Calculated properties

1. reaction AlH₃* + CuCl* → AlH₃Cl* + Cu* on Al/Cu-terminated θ-CuAl₂(101): optB88-vdW//rev-vdW-DF2 (remark: this method puts whole depositions too far uphill) reaction energy (each species adsorbed separately) 0.02 eV
2. elementary step CH₂C(O)CHCCH* → CH₂C(O)CHCC* + H* at the Al/Ru-terminated (110) surface of RuAl: rev-vdW-DF2 C-H distance in the transition state (breaking bond) 1.54 Å, magnitude of the transition state's imaginary frequency (rigid slab) 860 cm-1, net Bader charge on the adsorbate in the transition state -1.94 e, zero-point correction to the forward barrier -0.13 eV
3. amorphous In-Ga-Zn oxide (In:Ga:Zn = 1:4:1), O atom (of a hydroxyl; neighbours Ga at 1.94 Å (which has 5 O), In at 2.09 Å (5 O); H at 0.987 Å; 0.99 Å from the defect) at interstitial H (charge +1; as a hydroxyl; nearest metals Ga at 2.4 Å, Ga at 2.6 Å, In at 2.6 Å, Ga at 2.8 Å and Ga at 2.9 Å), 1 eV broadening, energy scale calibrated to ZnO's measured peak: r2SCAN with a full core hole (remark: not checked against measurements; a learned potential made the glass; includes a lasting rearrangement of the glass) peak cross-section of the O K-edge absorption (1st of 3 peaks) 0.59 Mb, peak cross-section of the O K-edge absorption (2nd of 3 peaks) 1.27 Mb, peak cross-section of the O K-edge absorption (3rd of 3 peaks) 1.11 Mb
4. alpha-aluminium oxide, Ga_Al-Ge_Al, charge 0, spin 1/2, about C3 symmetry, nucleus: Al with 6 O at 1.84 to 1.98 Å, 3.59 Å from the atom with the most spin, mean of 3 alike: DD-PBE0 on HSE06 geometries (remark: this charge is never the stable one) quadrupole coupling eQVzz/h of ²⁷Al 2.42 MHz, net spin on the atom (in its Voronoi cell) 0.002 electrons
5. bare m-WO₃(001) surface, recoil ejection of O from the surface, one trajectory with 8.301 eV imparted along the outward normal to the topmost atom, O, held to the surface by 1 O-W bond, 1.08 nm² surface cell at 0 K: r2SCAN molecular dynamics rise of the O (at 5.83 fs) 0.53 Å, rise of the O (at 14.12 fs) 1.05 Å, rise of the O (at 26.5 fs) 1.56 Å, rise of the O (at 43.75 fs) 2.06 Å
6. amorphous ternary oxide containing indium and gallium in a mole ratio of 2 to 1, Ga atom (bonded to 5 O at 1.83 to 2.29 Å), defect-free quenched configuration #3: LAK on r2SCAN geometries (remark: such values missed their lab check; a learned potential made the glass) quadrupole coupling C_Q of ⁷¹Ga 27.3 MHz
7. bare (100) face of TiN, intact adsorbed AlMeCl2, adsorbate coverage of 0.86 per nm²: r2SCAN on r2SCAN+rVV10 geometries work function with the adsorbate 3.42 eV
8. interstitial Cu near the interface of HfO2/SiO2 on Si(001) (model 2), 2.4 Å into the amorphous SiO2 from interface 3, the second interface of SiO2 with HfO2, bonded to 2 O at charge +1: HSE06 (remark: one site in one model; shallow levels aren't counted) stable charge across the gap of Si 1 e
9. monoclinic hafnium dioxide, F_O-Ti_Hf, charge 0, spin 1/2, on the O site with 3 Hf at a mean 2.08 Å, about C1 symmetry, nucleus: Hf with 7 O at 2.05 to 2.26 Å, 3.57 Å from the atom with the most spin: PBEsol on HSE06 geometries net spin on the atom (in its Voronoi cell) 0.004 electrons
10. Ir(hfac)(CO)2 adsorbed on Ir(211) precovered with 7.7 NH per nm², 1.82 nm² cell, hfac: hexafluoroacetylacetonate: rev-vdW-DF2 (remark: an adsorbed state may be short-lived; it may split as it lands) net Bader charge on the adsorbate -0.60 e, work function change on adsorption 0.43 eV, highest harmonic wavenumber of the adsorbate 3132 cm-1
11. monoclinic zirconium oxide [P2₁/c], Ga_Zr-Ta_Zr, charge state -1, total spin 1/2, approximate point group C1: HSE06 net spin on all the Ga atoms 0.00 electrons, net spin on all the O atoms 0.25 electrons, net spin on all the Ta atoms 0.61 electrons, net spin on all the Zr atoms 0.14 electrons
12. ordered Hf₀.₅Zr₀.₅O₂ [Pc], Ga_Hf-Si_Hf, polar orthorhombic phase, Hf and Zr in alternate (001) planes, charge 0, spin 1/2, about C1 symmetry, nucleus: Zr with 7 O at 2.01 to 2.39 Å, 2.39 Å from the atom with the most spin: PBEsol on HSE06 geometries (remark: a lower, rearranged state exists; the isotropic part lacks core polarization) axial ⁹¹Zr hyperfine coupling b (A∥ = a + 2b) -0.42 MHz
13. the reaction (CH3)2NNH2* → N(CH3)2* + NH2* on Mo(110) precovered with 1.1 PhMe per nm², 1.75 nm² cell: harmonic transition-state theory on rev-vdW-DF2 (remark: this method missed its lab check on clean surfaces' barriers; may be too fast, as any rise to the separated fragments isn't counted) log10 of the forward rate constant in s⁻¹ (200 °C) 10.8, log10 of the forward rate constant in s⁻¹ (300 °C) 11.3, log10 of the forward rate constant in s⁻¹ (400 °C) 11.6
14. an N vacancy near the interface of Si2N2O on Si(001), 2.4 Å into the amorphous Si2N2O from interface 1, at a site bonded to 3 Si, Fermi level at the VBM of Si, against N2 molecules: HSE06 (remark: one site in one model; not checked against measurements) formation energy (charge 0) 4.10 eV, formation energy (charge -1) 4.90 eV
15. CH₃-terminated Si(111) (one CH₃ per surface Si atom), surface Si atom (bonded to 3 Si, and to O of the adsorbate; 2.0 Å below the adsorbate-free surface's top heavy atom) beside reacted N2O (turned into CH3N2O (with CH3 from the slab, on Si)), adsorbate coverage of 0.87 per nm²: r2SCAN+rVV10 (remark: other products may be lower) shortest bond length Si-Si 2.34 Å, longest bond length Si-Si 2.36 Å, bond length Si-O (to the adsorbate) 1.72 Å
16. bare (101̄0)-oriented β-Si₃N₄ surface, C atom (bonded to 3 H and Si; C-Si 1.83 Å; one of 2 alike) of intact adsorbed SiMe3Cl, adsorbate coverage of 0.76 per nm²: r2SCAN ΔSCF on r2SCAN+rVV10 geometries (remark: its lab check passed, but had no case like this; at best metastable, as a reacted form is lower) core-level C 1s binding energy (from the vacuum level of the adsorbate-free surface, calibrated to one measured line) 290.13 eV
17. aqueous SiH(SiH₃)F-H + OH⁻ reaction (Si-H cleavage, Si cluster model), 3 extra explicit H2O, [etchant] = 1 M, associative pathway: ωB97M-V/SMD//B3LYP-D4 (remark: this method missed its lab check) electronic energy of the first intermediate relative to the separated reactants (adduct) -93.8 kJ/mol, electronic energy of the second intermediate relative to the separated reactants (with the bond broken and a new group on the center) -31.3 kJ/mol, electronic energy of the third transition state relative to the separated reactants (H transfer) -30.3 kJ/mol, electronic energy of the product complex relative to the separated reactants -137.5 kJ/mol
18. C diffusion along the coincidence interface of Mo(110) with bcc Ta(110), domain matching at 9:8 surface unit cells, 19.5° twist, Ta carrying strains of 1.1% and 1.1%: RPBE (remark: the same calculation in r2SCAN missed its lab check; an idealized interface; metastable, as the host can rebuild around the defect; the defect probably lies lower away from the interface; an atom of the conductor has entered the other material) activation energy including any defect formation (along [-111]) 1.30 eV, activation energy including any defect formation (along [1-12]) 1.30 eV, activation energy in the easiest direction minus the bulk's 0.06 eV, activation energy in the easiest direction minus the bulk's, plus the segregation energy -1.09 eV
19. second TS in the cleavage of the Si-N bond of Si(NHSiH₃)(NH₂)₂-NHSiH₃ by OH⁻ with N(CH₃)₄⁺ in water (cluster model of Si₃N₄), 3 further explicit waters, etchant at 1 mol/L, its parts already together, associative path; at this point: H transfer: ωB97M-V/SMD//B3LYP-D4 Si-N Wiberg bond order (bond to the leaving group) 0.70, intrinsic atomic orbital charge on the central Si 1.70 e, intrinsic atomic orbital charge on the leaving N -1.17 e
20. gaseous BMe2(OSiH3), name: dimethyl(siloxy)borane: binary-encounter-Bethe (BEB) theory on Hartree-Fock orbitals with an ωB97M-V threshold (remark: this method missed its lab check) peak total electron-impact ionization cross section 12.7 Å²
21. hydroxyl-covered anatase TiO₂(001) with a terminal OH density of 4.7 × 10¹⁴ cm⁻², C atom (bonded to 2 H and 2 C; one of 2 alike) of intact adsorbed BuNH2, adsorbate coverage of 0.78 per nm²: PBEsol ΔSCF on r2SCAN+rVV10 geometries (remark: not checked against measurements; the real surface's full reconstruction is left out; at best metastable, as a reacted form is lower) core-level C 1s binding-energy shift (relative to C bonded to 2 H and 2 C in gaseous BuNH2, a mean over 2 such atoms) -0.10 eV
22. 4H-SiC [P63mc], Mg on Si's site next to Mg on Si's site, 4H polytype, charge +1, spin 5/2, on the hexagonal site of Si and the quasi-cubic site of Si, about Cs symmetry, nucleus: Mg with 4 C at 2.08 to 2.13 Å, part of the defect, 2.08 Å from the atom with the most spin, mean of 2 alike: DD-PBE0 on HSE06 geometries (remark: the isotropic part lacks core polarization) isotropic ²⁵Mg hyperfine coupling a 4.03 MHz, axial ²⁵Mg hyperfine coupling b (A∥ = a + 2b) 0.42 MHz
23. α-cristobalite SiO2(101) with 4.9 single silanols per nm², band of the antisymmetric deformation of CH3 bonded to O (4 modes per cell) at the reacting site after the step O-Hf(OMe)3* + H2S → O-Hf(OMe)2(SH)* + MeOH (earlier: Hf(OMe)4 monomer binds at O-H and loses OMe as MeOH), 1.6 nm² cell: PBEsol (remark: not checked against measurements; the product may have lower forms; rough, from few k-points) infrared intensity (per cell, summed over both in-plane directions) 19 km/mol
24. bare Rh(111), ordered monolayer of the phosphonic acid C2H7O3P (R-PO(OH)2 → RPO3H* + ½ H2, R = ethyl), 3.22 molecules per nm², 1 per cell: r2SCAN+rVV10 on rev-vdW-DF2 geometries (remark: not checked against measurements) reaction energy per molecule (from the uncoated surface and the gas, negative if favourable) -1.87 eV, work function of the uncoated surface 5.25 eV